Computed values

a-InGaZnO4 at a low density of 5.53 g/cm³, O atom (of a hydroxyl; neighbours Ga at 1.88 Å (which has 4 O), In at 2.18 Å (5 O); H at 0.988 Å; 0.99 Å from the defect) at interstitial H (charge +1; as a hydroxyl; nearest metals Ga at 2.3 Å, In at 2.8 Å, In at 2.9 Å, In at 3.2 Å and In at 3.3 Å)
functional: r²SCAN
remark: not checked against measurements; a learned potential made the glass; without the cell's charged background, about 0.2 eV higher per unit of positive charge; with the core hole its sign may differ
initial-state oxygen 1s core-electron binding energy minus its mean value in the film without defects: 0.67 eV
O 1s binding energy shift without final-state effects, relative to the same atom in the absence of the defect: 1.21 eV